Within PBEsol, LuWN3 (lutetium tungsten nitride) in Pm is found to have a formation energy from the elements of -1.04 eV per atom. the Sc-Ru-Ni compound Sc2RuNi in P4/mmm (at 20 GPa) was studied in vdW-DF3-opt2 (remark: doubtful), where its mean density of states in a window of roughly ±0.2 eV centred on EF equals 0.398 states/eV per atom and its average Fermi velocity equals 4.055 10⁵ m/s. LaZn3 in Pmmn was studied in PBEsol, where its mean density of states in a window of roughly ±0.2 eV centred on EF equals 0.701 states/eV per atom, its Voigt–Reuss–Hill shear modulus equals 26.89 GPa, its Young's modulus (Voigt–Reuss–Hill average) equals 71.42 GPa, its Hill-averaged Poisson ratio equals 0.328, its longitudinal acoustic velocity (polycrystalline average) equals 3.890 km/s and its speed of sound (shear waves, polycrystal) equals 1.968 km/s. Within PBEsol, MgFeF6 (magnesium iron fluoride) in R-3 (+0.8% equibiaxial strain in (0001)) (remark: doubtful: two programs disagree under PBEsol) is found to have a volume of 12.8 A^3/atom.